DFT results

| Compound | Symmetry | Method | Sommerfeld constant γ from r2SCAN [mJ/(mol K²)] |
|---|---|---|---|
| rhombohedral CaN2Ta | R-3m | r2SCAN with the coupling to phonons | 6.35 |
| cubic Nb6PdPt | Pm-3 | r2SCAN with the coupling to phonons | 33.37 |
| orthorhombic AsNbTi | Pnma | r2SCAN with the coupling to phonons | 4.71 |